DFT results

- cubic La2O3 (space group Ia-3, #206), constrained to the Gd2O3 lattice: DFT (PBE) electron effective mass 0.72 m_e
- NaLiNb2O6 (space group R3), +3.6% biaxial strain in the (0001) plane: mBJ (remark: doubtful: the k-points may have missed a band edge, or a crossing of bands) electron effective mass 1.40 m_e
- orthorhombic GeO4Sn (space group Cmmm, #65), -3% equibiaxial strain in (010): DFT (PBE) electron effective mass 0.22 m_e
- hexagonal BaLa3P3S (space group P-6m2, #187): DFT (PBE) electron effective mass 1.00 m_e
- rhombohedral AlIn4P5 (space group R3m, #160), -2% [0001] uniaxial strain: DFT (PBEsol) electron effective mass 0.08 m_e
- MgGaAlSe4 (space group I-4), at 4 GPa: DFT (PBEsol) electron effective mass 0.22 m_e
- Na2TaNbO6 (space group Pm): DFT (PBEsol) electron effective mass 0.45 m_e
- triclinic Ge3N4O2Si (space group P1, #1), -0.8% [010] uniaxial strain: DFT (PBE) electron effective mass 0.37 m_e
- monoclinic Al6AsP4Sb (space group Pm, #6): DFT (PBEsol) (remark: doubtful) electron effective mass 0.30 m_e
- tetragonal La3N3O4Ti2 (space group I-4m2, #119), at 4 gigapascals: DFT-LDA electron effective mass 0.38 m_e
- rhombohedral Cl6MnSn (space group R3, #146), +1% equibiaxial strain in (0001): rev-vdW-DF2 electron effective mass 1.15 m_e
- tetragonal O2PbZn (space group P4/nmm, #129), +2% equibiaxial strain in (001): DFT-LDA electron effective mass 0.25 m_e